Calculated properties

compound	system	method	remark	copper 2p3/2 core-electron binding energy shift (ΔCEBE) from the same level in the substrate [eV]
bare Cu2O(111)	surface Cu atom (bonded to O, and to Cl of the adsorbate; 0.6 Å below the adsorbate-free surface's top heavy atom) beside reacted Si2Cl6 (split into Cl4Si2 (on Cu and O) and 2 × Cl (on Cu)), coverage 0.81 per nm²	HSE06 ΔSCF on r2SCAN+rVV10 geometries	its lab check passed, but had no case like this; another termination may be more stable; the surface is metastable, as it has a lower form; other products may be lower; less sure for a transition metal in a compound	-0.01